When adsorbed Mo(CH$_{2}$CHCH$_{2}$)$_{3}$(CH$_{2}$CHCH) on Mo(110) is calculated with r2SCAN+rVV10//rev-vdW-DF2 (remark: the same calculation in rev-vdW-DF2 missed its lab check), the energy of formation from Mo(s), CH$_{4}$(g) and H$_{2}$(g) is 8.04 eV.
We ran HISS on Cl_O in a-InGaZnO$_{4}$ (cooling rate 270 K/ps) (O site, original bond lengths Ga–O 1.87 Å, Zn–O 2.03 and 2.05 Å, In–O 2.26 Å, E$_{F}$ at the CBM, referenced to ½Cl$_{2}$ and ½O$_{2}$) (remark: a learned potential made the glass; not checked against measurements; one site in one model; includes a lasting rearrangement of the glass) and found that its formation energy in charge state +1 is 2.61 eV and its formation energy in charge state -1 is 2.66 eV.
When CHCCCHCHC* on O-precovered Ir(211), 5.5 O nm⁻² (slab area 1.09 × 10⁻¹⁴ cm² per cell) is calculated with r2SCAN+rVV10//rev-vdW-DF2 (remark: the same calculation in rev-vdW-DF2 missed its lab check on clean surfaces), the E$_{form}$ using CH$_{4}$ gas and H$_{2}$ gas as references is 7.65 eV and the adsorption energy penalty vs. the clean surface (positive = weaker binding) is 1.41 eV.
We ran r2SCAN+rVV10//rev-vdW-DF2 on Ru(CH$_{2}$C(CH)CH$_{2}$)(CO)$_{3}$ adsorbed on the Al-terminated RuAl(100) surface (remark: the same calculation in rev-vdW-DF2 missed its lab check) and found that its E$_{form}$ using solid Ru and CH$_{4}$, H$_{2}$O and H$_{2}$ gases as references is 8.99 eV.
When a-In-Zn-O (In:Zn = 5:1) containing an H_i defect (site-averaged, E$_{F}$ at the CBM, relative to ½H$_{2}$) is calculated with DD-PBE0 (remark: a learned potential made the glass; not checked against measurements; some of its traps are shallow in r2SCAN, and may ionise in a larger cell), the formation energy in charge state -1 is 0.74 eV.
We ran rev-vdW-DF2 on CCC(ads) on CoSi$_{2}$(111) with Si termination (remark: this method missed its lab check; the surface itself rearranges) and found that its E$_{form}$ using CH$_{4}$ gas and H$_{2}$ gas as references is 6.39 eV.
When Al(N(CH3)3) adsorbed on Rh(111) precovered with 11.9 AlF per nm² (slab area 1.01 × 10⁻¹⁴ cm² per cell) is calculated with optB88-vdW//rev-vdW-DF2 (remark: the same calculation in rev-vdW-DF2 missed its lab check on clean surfaces; the layer rearranges into a higher form than its reference, and a lower one may exist; the search may have missed a lower arrangement of the layer), the E$_{form}$ using solid Al and CH$_{4}$, NH$_{3}$ and H$_{2}$ gases as references is 3.21 eV and the adsorption energy penalty vs. the clean surface (positive = weaker binding) is 3.45 eV.
We ran optB88-vdW//rev-vdW-DF2 on CH3C(N)N adsorbed on Co(0001) (remark: the same calculation in rev-vdW-DF2 missed its lab check) and found that its formation energy w.r.t. CH$_{4}$(g) + NH$_{3}$(g) + H$_{2}$(g) is 2.22 eV.
We ran HISS on F_i in a-In-Ga-Zn-O (In:Ga:Zn = 1:3:2) (fluoride when the charge is -1, F bridging Zn, Zn and In at 2.07, 2.11 and 2.16 Å respectively, Fermi level at the CB minimum, μ_F taken from ½F$_{2}$) (remark: a learned potential made the glass; not checked against measurements; one site in one model) and found that its formation energy in charge state -1 is -3.98 eV.
When CH$_{3}$CH$_{2}$CH$_{2}$C on Si-terminated h-MoSi$_{2}$(10-11) is calculated with rev-vdW-DF2 (remark: this method missed its lab check), the E$_{form}$ using CH$_{4}$ gas and H$_{2}$ gas as references is 2.72 eV.
When CH$_{3}$N(C)CH$_{2}$CH$_{2}$N(C)CH$_{3}$ adsorbed on the Al/Co-terminated CoAl(110) surface is calculated with r2SCAN+rVV10//rev-vdW-DF2 (remark: the same calculation in rev-vdW-DF2 missed its lab check; the slab's lower magnetic state isn't used), the formation energy w.r.t. CH$_{4}$(g) + NH$_{3}$(g) + H$_{2}$(g) is 5.70 eV.
When SiN(CH$_{3}$)$_{2}$ adsorbed on the silicon-terminated (021) face of the C49 polymorph of TiSi$_{2}$ (a axis shortest, b axis longest) is calculated with rev-vdW-DF2 (remark: this method missed its lab check), the E$_{f}$ (vs. CH$_{4}$(g), NH$_{3}$(g), SiH$_{4}$(g), H$_{2}$(g)) is 0.54 eV.
When nitrogen substituting for oxygen in amorphous indium gallium zinc oxide (In:Ga:Zn = 5:1:3) (averaged over sites, Fermi level at E$_{C}$, chemical potentials from ½N$_{2}$ and ½O$_{2}$) is calculated with HSE06 (remark: a learned potential made the glass; not checked against measurements, and a related check on crystals missed), the formation energy in charge state +1 is 5.24 eV and the formation energy in charge state -1 is 4.18 eV.
We ran HSE06 on a near-interface H interstitial at Al$_{2}$O$_{3}$ on GaN(0001) (5.1 Å into the GaN from interface 2, the N face, (000-1), of GaN against Al2O3, bonded to 1 N at charge +1, bonded to 3 Ga at charge -1, Fermi level at the VBM of GaN, against H2 molecules) (remark: one site in one model; not checked against measurements) and found that its defect formation energy in charge state +1 is -0.79 eV, its defect formation energy in charge state 0 is 3.00 eV and its defect formation energy in charge state -1 is 4.94 eV.
When SiHCl$_{2}$(ads) on TaSi$_{2}$(10-12) with Si termination is calculated with r2SCAN+rVV10//rev-vdW-DF2 (remark: the same calculation in rev-vdW-DF2 missed its lab check; some starts fell apart, so it may be short-lived), the formation energy w.r.t. HCl(g) + SiH$_{4}$(g) + H$_{2}$(g) is -2.57 eV.
When HCO(ads) on Mo$_{3}$Si(110) with Si termination is calculated with r2SCAN+rVV10//rev-vdW-DF2 (remark: the same calculation in rev-vdW-DF2 missed its lab check), the formation energy w.r.t. CH$_{4}$(g) + H$_{2}$O(g) + H$_{2}$(g) is 1.80 eV.